{"formula": "Pb2STe", "sg": "C2/m", "case": "R-3m order", "xc": "DFT-r2SCAN", "remark": "doubtful: it includes the strain energy of another functional's geometry", "energy difference ΔE with respect to the C2/m ordered configuration [meV atom⁻¹]": -18.64}
{"formula": "Na2ZnSnO4", "sg": "P1", "xc": "r2SCAN0", "remark": "doubtful: it includes the strain energy of another functional's geometry", "energy difference ΔE with respect to the C2/m ordered configuration [meV atom⁻¹]": 16.80}
{"formula": "ordered KCl0.5Br0.5", "sg": "P4/mmm", "xc": "DFT-PBEsol", "energy difference ΔE with respect to the C2/m ordered configuration [meV atom⁻¹]": 4.662}
{"formula": "Li2CoTiO4", "sg": "P-1", "xc": "DFT-r2SCAN", "remark": "doubtful: it includes the strain energy of another functional's geometry", "energy difference ΔE with respect to the C2/m ordered configuration [meV atom⁻¹]": 15.82}
{"formula": "MgZnO2", "sg": "R-3m", "xc": "DFT (LDA)", "remark": "doubtful: it includes the strain energy of another functional's geometry", "energy difference ΔE with respect to the C2/m ordered configuration [meV atom⁻¹]": 2.928}
{"formula": "SnIn", "sg": "Fd-3m", "xc": "MACE-MPA-0 (machine-learned potential)", "energy difference ΔE with respect to the C2/m ordered configuration [meV atom⁻¹]": 0.924}
{"formula": "Ag2InAlO4", "sg": "P-1", "case": "P-1 ordering", "xc": "DFT-PBE", "energy difference ΔE with respect to the C2/m ordered configuration [meV atom⁻¹]": -12.17}
{"formula": "MoSeTe", "sg": "Imm2", "case": "Imm2 site ordering, fraction of unlike pairs = 65%", "xc": "BLYP", "remark": "doubtful: it includes the strain energy of another functional's geometry", "energy difference ΔE with respect to the C2/m ordered configuration [meV atom⁻¹]": 0.074}
{"formula": "Na2CaZrO4", "sg": "P-1", "xc": "DFT-r2SCAN", "remark": "doubtful: it includes the strain energy of another functional's geometry", "energy difference ΔE with respect to the C2/m ordered configuration [meV atom⁻¹]": -12.03}
{"formula": "ordered Cd0.75Zn0.25O", "sg": "P1", "xc": "PBE0", "remark": "doubtful: it includes the strain energy of another functional's geometry", "energy difference ΔE with respect to the C2/m ordered configuration [meV atom⁻¹]": -4.989}
{"formula": "YScIn2N4", "sg": "Cm", "xc": "DFT-PBE", "energy difference ΔE with respect to the C2/m ordered configuration [meV atom⁻¹]": 8.066}
{"formula": "ordered Ta0.5Nb0.5C", "sg": "P2/m", "xc": "PET-OMAD-S (machine-learned potential)", "energy difference ΔE with respect to the C2/m ordered configuration [meV atom⁻¹]": 3.564}
{"formula": "YScN2", "sg": "Cm", "xc": "WC", "remark": "doubtful: it includes the strain energy of another functional's geometry", "energy difference ΔE with respect to the C2/m ordered configuration [meV atom⁻¹]": -5.113}
{"formula": "SnGeTe2", "sg": "Cm", "xc": "DFT-r2SCAN", "energy difference ΔE with respect to the C2/m ordered configuration [meV atom⁻¹]": -23.57}
{"formula": "ordered Hf0.5Ti0.5N", "sg": "C2/m", "case": "R-3m ordering", "xc": "SevenNet-0 (machine-learned potential)", "energy difference ΔE with respect to the C2/m ordered configuration [meV atom⁻¹]": 13.39}
{"formula": "ordered W0.25Mo0.75N", "sg": "Fmm2", "xc": "rev-vdW-DF2", "remark": "doubtful: it includes the strain energy of another functional's geometry", "energy difference ΔE with respect to the C2/m ordered configuration [meV atom⁻¹]": -0.327}
{"formula": "ordered PbS0.5Se0.5", "sg": "C2/c", "xc": "DFT (LDA)", "energy difference ΔE with respect to the C2/m ordered configuration [meV atom⁻¹]": 0.020}
{"formula": "ScGa2Al2N5", "sg": "Cm", "xc": "WC", "remark": "doubtful: it includes the strain energy of another functional's geometry", "energy difference ΔE with respect to the C2/m ordered configuration [meV atom⁻¹]": -2.869}
{"formula": "Ti2CN", "sg": "Cm", "xc": "SCAN", "remark": "doubtful: it includes the strain energy of another functional's geometry", "energy difference ΔE with respect to the C2/m ordered configuration [meV atom⁻¹]": 4.118}
{"formula": "Hf3ZrSe8", "sg": "C2/m", "case": "P-3m1 order", "xc": "PET-MAD-S 1.6+D3(BJ) (machine-learned potential)", "energy difference ΔE with respect to the C2/m ordered configuration [meV atom⁻¹]": -0.257}
{"formula": "ordered PbS0.75Te0.25", "sg": "Cc", "case": "P1 site ordering, fraction of unlike pairs = 42%", "xc": "DFT (LDA)", "remark": "doubtful: it includes the strain energy of another functional's geometry", "energy difference ΔE with respect to the C2/m ordered configuration [meV atom⁻¹]": -0.724}
{"formula": "NaLiY2S4", "sg": "P1", "case": "P1 ordering", "xc": "DFT-r2SCAN", "energy difference ΔE with respect to the C2/m ordered configuration [meV atom⁻¹]": 31.81}
{"formula": "Pb2SeTe", "sg": "C2/m", "case": "R-3m order", "xc": "GFN1-xTB (tight binding)", "energy difference ΔE with respect to the C2/m ordered configuration [meV atom⁻¹]": -3.278}
{"formula": "Y2Sc2InN5", "sg": "P1", "case": "P1 site ordering, fraction of unlike pairs = 53%", "xc": "HSE03", "remark": "doubtful: it includes the strain energy of another functional's geometry", "energy difference ΔE with respect to the C2/m ordered configuration [meV atom⁻¹]": -0.298}
{"formula": "YSc2In2N5", "sg": "P-1", "xc": "DFT-PBE", "remark": "doubtful: it includes the strain energy of another functional's geometry", "energy difference ΔE with respect to the C2/m ordered configuration [meV atom⁻¹]": 7.601}
{"formula": "KNaGa2O4", "sg": "P-1", "xc": "DFT-PBE", "remark": "doubtful: it includes the strain energy of another functional's geometry", "energy difference ΔE with respect to the C2/m ordered configuration [meV atom⁻¹]": 2.338}
{"formula": "CsRbLu2Se4", "sg": "P1", "xc": "DFT (LDA)", "remark": "doubtful: it includes the strain energy of another functional's geometry", "energy difference ΔE with respect to the C2/m ordered configuration [meV atom⁻¹]": 0.108}
{"formula": "LaYN2", "sg": "P4/mmm", "xc": "PET-OMAD-S (machine-learned potential)", "energy difference ΔE with respect to the C2/m ordered configuration [meV atom⁻¹]": 69.47}
{"formula": "PtSSe", "sg": "P-1", "case": "P-1 site ordering, fraction of unlike pairs = 62%", "xc": "PET-OMAD-S (machine-learned potential)", "remark": "doubtful: it includes the strain energy of another functional's geometry", "energy difference ΔE with respect to the C2/m ordered configuration [meV atom⁻¹]": -0.884}